Simulation summary

Formula & Method & Remark & Result \\
\hline
MnIr (110)/YCuO₂ (10-10) & r²SCAN+rVV10 with HSE06 band edges & this method failed a lab check: a barrier's change between two metals on one substrate & n-type Schottky barrier 2.02 eV; p-type Schottky barrier 1.90 eV \\
GaN channel with an Al₀.₆Ga₀.₄O₀.₉₁N₀.₃₉ dielectric & r²SCAN with hybrid band edges & a learned potential made the glass; this method failed a lab check: barrier for electrons & conduction band discontinuity (barrier for electrons) 1.191 eV \\
monolayer PdS2 on Pt(100) & r²SCAN+rVV10 with HSE06 band edges & this method failed a lab check: a barrier's change between two contacts, against spectra & n-type Schottky barrier 0.696 eV; p-type Schottky barrier 1.541 eV \\
ZrB₁₂ deposited on GaAs (110) & r²SCAN with HSE06 band edges & this method failed its lab check & n-type Schottky barrier 0.40 eV; p-type Schottky barrier 0.83 eV \\
1L-Sb₂Te₃ on a Ga (010) electrode & r²SCAN+rVV10 with HSE06 band edges & this method failed a lab check: a barrier's change between two contacts, against spectra & n-type Schottky barrier -0.182 eV; p-type Schottky barrier 0.916 eV \\
FePt (001)/KMgF₃ (100) & r²SCAN+rVV10 with HSE06 band edges & this method failed a lab check: a barrier's change between two metals on one substrate & n-type Schottky barrier 2.92 eV; p-type Schottky barrier 6.88 eV \\
LaPd₃ (111)/FeP₂ (001) & r²SCAN+rVV10 with HSE06 band edges & this method failed a lab check: a barrier's change between two metals on one substrate & n-type Schottky barrier 0.70 eV; p-type Schottky barrier 0.92 eV \\
amorphous Al0.6Hf0.4O1.24N0.31 on GaN & r²SCAN with hybrid band edges & a learned potential made the glass; this method failed a lab check: barrier for electrons & conduction band discontinuity (barrier for electrons) 2.12 eV \\